Calculated properties

With transition-state theory on optB88-vdW//r2SCAN+rVV10, we obtain for Mo(C6H6)2 adsorbed on a full inhibitor layer of butanethiol (bound by BuSH → C4H9S* + ½ H2; 6.1 per nm²) on bare W(110) (1.48 nm² cell, gas at 10 Pa) (remark: not checked against measurements; a structure isn't fully relaxed; with estimated vibrations) a log10 of the equilibrium fractional coverage of the molecular (non-dissociated) precursor state at 250 °C, ignoring its reactions of -6.1.
Calculations on the reaction O-H* + HfCl4 → O-HfCl3* + HCl at a full inhibitor layer of pinacolborane (bound by HBpin + H* → BC6H12O2* + H2; 3.3 per nm²), less one molecule per cell, on OH-terminated amorphous HfO$_{2}$ (6.7 OH nm⁻²) (at a gas pressure of 10 Pa, in a 1.19 nm² simulation cell) with transition-state theory on rev-vdW-DF2//r2SCAN+rVV10 (remark: not checked against measurements; from a constrained structure, not a true saddle; one patch of a glass that a learned potential made; the rate leaves out the wait in a deeper state, so may be far too fast; the top may be a constrained point on the way into the layer; with estimated vibrations) yield a log10 of the net turnover frequency in s⁻¹ at 150 °C, neglecting competing reactions of 2.2, a log10 of the net turnover frequency in s⁻¹ at 250 °C, neglecting competing reactions of 1.7 and a log10 of the net turnover frequency in s⁻¹ at 350 °C, neglecting competing reactions of 1.5.
Calculations on the reaction Co(C5H5)* + H2 → CoH* + CpH on methylated amorphous SiO2 (a model of SiOCH), with 2.8 Si-CH3 and 1.4 OH per nm², carrying the product of O-H* + CoCp2 → O-Co(C5H5)* + CpH (1.45 nm² cell) with HSE06-D3(BJ)//r2SCAN+rVV10 (remark: not checked against measurements; one patch of a glass that a learned potential made; the precursor's own reaction is doubtful; the slab may have a lower form) yield a reaction energy to the adsorbed products, relative to the separated reactants of 0.82 eV, a ΔE, separated reactants → separated products of 1.88 eV and an energy of desorption of the volatile product of 1.06 eV.
Calculations on the reaction [C6H17N2Si]* + HfCpCl3 → Cl* + [C6H17N2Si]Hf(C5H5)Cl2* (HfCpCl3 = trichloro(cyclopentadienyl)hafnium) at a full inhibitor layer of bis(dimethylamino)dimethylsilane (bound by SiMe2(NMe2)2 → SiC6H17N2* + ½ H2; 1.9 per nm²) on bare Ru(0001) surface (at a gas pressure of 10 Pa, in a 1.57 nm² simulation cell) with transition-state theory on rev-vdW-DF2//r2SCAN+rVV10 (remark: not checked against measurements; from a constrained structure, not a true saddle; the product can fall back, so it assumes a further step that takes 1 s; with estimated vibrations) yield a log10 of the net turnover frequency in s⁻¹ at 150 °C, neglecting competing reactions of -12.7.
Calculations on the reaction MoCl5 → MoCl4* + Cl* at a full inhibitor layer of p-toluidine (bound by toluidine → C7H8N* + ½ H2; 5.6 per nm²) on bare TiN(100) (1.78 nm² cell, gas at 10 Pa) with transition-state theory on optB88-vdW//r2SCAN+rVV10 (remark: not checked against measurements; from a constrained structure, not a true saddle; the adsorbed precursor is ionized, so this holds only at about one per cell; the top may be a constrained point on the way into the layer; with estimated vibrations) yield an Arrhenius activation energy of the reaction from the adsorbed state at 400 °C of 7.33 eV and a log10 k$_{fwd}$ (k$_{fwd}$ in s⁻¹, adsorbed reactant) at 400 °C of -44.1.
With transition-state theory on r2SCAN+rVV10, we obtain for the reaction Ru(EtCp)2 → Ru(EtCp)* + EtCp* (Ru(EtCp)2 = bis(ethylcyclopentadienyl)ruthenium) at a full inhibitor layer of 1,2,4-triazole (bound by triazole → C2H2N3* + ½ H2; 5.4 per nm²), less one molecule per cell, on bare Cu(111) (1.48 nm² cell, gas at 10 Pa) (remark: not checked against measurements; a lower path may exist; a product has no bond to the surface, and might desorb; from a constrained structure, not a true saddle; the inhibitors move aside, over an unknown barrier; the product can fall back, so it assumes a further step that takes 1 s; with estimated vibrations) a log10 of the net turnover frequency in s⁻¹ at 150 °C, neglecting competing reactions of -24.7, a log10 of the net turnover frequency in s⁻¹ at 250 °C, neglecting competing reactions of -22.4 and a log10 of the net turnover frequency in s⁻¹ at 350 °C, neglecting competing reactions of -20.9.